{"compound": "amorphous SiO2 with 1.4 free OH per nm²", "system": "etch step (*O)3Si(OH) + HF(g) → (*O)3SiF + H2O(g) (HF replacing OH), at the Si that starts bonded to O at 1.62, O at 1.64, O at 1.64 and O at 1.66 Å, whose 1.62 Å bond breaks, 1.45 nm² cell", "method": "r2SCAN+rVV10", "remark": "one patch of a glass that a learned potential made; one site of one small amorphous model; other bonds change too; the surface is metastable, as it has a lower form", "product Si-F bond length (new bond) [Å]": 1.58}